First-principles data

When gaseous BF2Br (name: bromodifluoroborane) is calculated with r2SCAN-D4//ωB97X-D3(BJ) (remark: not checked against measurements; the ion is at best metastable), the adiabatic electron affinity is 0.22 eV and the anion VDE is 1.89 eV. We ran transition-state theory on HSE06-D3(BJ)//r2SCAN+rVV10 on the reaction MoO2Br2 → MoO2Br* + Br* on hydroxylated ZrO2(-111) in the monoclinic phase, with 4.5 bridging OH/nm² (supercell area 1.33 nm², p_gas = 10 Pa) (remark: r2SCAN+rVV10 missed its lab check on sticking probabilities; an approximate top, which may be no true saddle; an unconfirmed saddle; includes a rearrangement of the surface; the adsorbed molecule has a nearly broken bond; with estimated vibrations) and found that its log10 of the surface reaction rate constant relative to the adsorbed state, k in s⁻¹, T = 250 °C is 11.9. When a Zn atom (bonded to 4 O; 3.98 Å from the defect) at interstitial H (charge +1; as a hydroxyl; nearest metals Zn at 2.5 Å, Zn at 2.5 Å, Zn at 2.6 Å, Zn at 2.6 Å and Zn at 2.6 Å) in amorphous indium zinc oxide with an atomic In:Zn ratio of 1:3 is calculated with r2SCAN (remark: not checked against measurements; a learned potential made the glass; includes a lasting rearrangement of the glass; without the cell's charged background, about 0.2 eV higher per unit of positive charge; with the core hole its sign may differ), the Zn 1s binding energy shift without final-state effects, relative to the Zn average in the defect-free film is -0.26 eV and the initial-state ΔBE(Zn 1s) vs. the same atom without the defect is -0.24 eV. We ran LDA on magnesium-doped wurtzite ZnO (33.3% of cation sites) ((0001) film, +2% biaxial strain, one Zn32Mg16O48 SQS) (remark: the same calculation in r2SCAN+rVV10 missed its lab check) and found that its electronic dielectric constant in the basal plane is 4.04 and its ε∞,∥ is 4.10. We ran transition-state theory on HSE06-D3(BJ)//r2SCAN+rVV10 on the reaction O-H* + HfCl4 → O-HfCl3* + HCl at a full inhibitor layer of (dimethylamino)trimethylsilane (bound by SiMe3(NMe2) + H* → SiC3H9* + C2H7N; 2.8 per nm²), less one molecule per cell, on amorphous SiO2 film surface with an areal OH density of 4.1/nm² (supercell area 1.45 nm², p_gas = 10 Pa) (remark: not checked against measurements; one patch of a glass that a learned potential made; the slab has a lower form; with estimated vibrations) and found that its Arrhenius parameter Ea for the rate constant from the adsorbed state at 250 °C is 0.70 eV, its log10 of the surface reaction rate constant relative to the adsorbed state, k in s⁻¹, T = 250 °C is 6.4, its log10 kr (reverse reaction, kr in s⁻¹) at 250 °C is 10.7, its EA (Arrhenius) for volatile product desorption at 250 °C is 0.34 eV, its decadic logarithm of the rate constant for release of the gaseous product from the surface in s⁻¹ at 250 °C is 12.4 and its log10 of the reaction probability per surface collision at 250 °C is -1.7. We ran rev-vdW-DF2 on Cp–SiI bond scission in adsorbed cyclo[CH(SiI)CHCHCHCH] on Ni-terminated δ-Ni2Si(100) (both fragments adsorbed, axes b < a < c) (remark: this method missed its lab check) and found that its energy barrier for the surface reaction from the adsorbed initial state is 0.58 eV. We ran rev-vdW-DF2 on atomic O adsorbed on Si-terminated ZrSi2(021) (axes c < a < b) (remark: this method missed its lab check) and found that its energy of formation from H2O(g) and H2(g) is -1.51 eV. We ran RPBE//rev-vdW-DF2 on MoOCl4 adsorbed on Mo(110) with an H precoverage of 10.7 nm⁻² (supercell area of 1.12 nm²) (remark: the same calculation in rev-vdW-DF2 missed its lab check on clean surfaces; an adsorbed state may be short-lived; it may split as it lands) and found that its ΔE_ads (negative for stable adsorption) is -2.14 eV and its coverage-induced change in adsorption energy from the clean surface (positive if weaker) is 1.75 eV.